{"compound": "chi-Co₃W", "method": "r²SCAN", "largest atomic moment [μB]": 1.13, "magnetisation [T]": 0.00, "size of the spin polarisation at Fermi level [%]": 0.00, "lead of parallel spins over the best other order [meV per magnetic atom]": -24}
{"compound": "(102) Al₂GeMgSb₄ surface", "space_group": "I4̄2m, no. 121", "method": "r2SCAN+rVV10", "ionization potential [eV]": 4.98}
{"compound": "PtRuP8F24", "space_group": "C2", "system": "(001) surface", "method": "r2SCAN+rVV10", "remark": "perhaps lowered by a distortion", "surface energy [J/m²]": 0.09}
{"compound": "C₈Na₃O₈Zr₁₂", "space_group": "R3̄m, no. 166", "method": "GGA-PBEsol", "shear modulus [GPa]": 90, "Young's modulus [GPa]": 221}